First-principles data

DFT-PBEsol run on GdAgGe [P63/mmc], lattice parameters set to GdCuGe values finished: average nearest-neighbor distance ⟨d_NN⟩ = 2.633 Å, average nearest-neighbor distance at the 3-coordinate Ag site = 2.421 Å